| Crystal | Space group | Method | Remark | Result |
|---|---|---|---|---|
| RbNaCeCl6 | P-31c | HSE | - | calculated direct gap E_g^dir 3.33 eV; calculated energy gap including spin-orbit interaction 3.24 eV |
| monoclinic barium chromium neptunium sulfide (Ba2CrNpS6) | #12 | HSE | - | calculated direct gap E_g^dir 0.86 eV |
| SmHP4O12 | P-1 | HSE | 4f levels left out | calculated direct gap E_g^dir 7.98 eV |
| monoclinic potassium yttrium plutonium oxide (K2YPuO4) | #10 | HSE | - | calculated direct gap E_g^dir 2.66 eV |
| monoclinic C16H11BrO | #7 | HSE | - | calculated direct gap E_g^dir 3.04 eV; calculated energy gap including spin-orbit interaction 2.79 eV |
| triclinic C10H14N2O2S | #2 | HSE | - | calculated direct gap E_g^dir 4.78 eV; calculated energy gap including spin-orbit interaction 4.77 eV |
| trigonal ScTiSbO6 | #163 | HSE | - | calculated direct gap E_g^dir 4.58 eV; calculated energy gap including spin-orbit interaction 4.44 eV; calculated direct gap E_g,dir with spin-orbit coupling included 4.58 eV |
| rhombohedral LaFe3(BO3)4 | #155 | GW (G0W0@r²SCAN) | - | calculated direct gap E_g^dir 3.76 eV; calculated energy gap including spin-orbit interaction 3.74 eV; QP weight at the VBM 0.71; quasiparticle weight at the conduction band minimum 0.64 |
| triclinic C16H14O4S2 | #2 | HSE | - | calculated direct gap E_g^dir 3.87 eV; calculated energy gap including spin-orbit interaction 3.78 eV |
| monoclinic Ca4SiBr4 | #12 | HSE | - | calculated direct gap E_g^dir 1.07 eV; calculated energy gap including spin-orbit interaction 0.97 eV |
| orthorhombic thallium iron sulfide (Tl3Fe2S4) | #62 | HSE | - | calculated direct gap E_g^dir 2.11 eV; calculated energy gap including spin-orbit interaction 1.89 eV |
| monoclinic sodium beryllium chloride (Na4BeCl6) | #9 | HSE | - | calculated direct gap E_g^dir 6.53 eV; calculated energy gap including spin-orbit interaction 6.52 eV |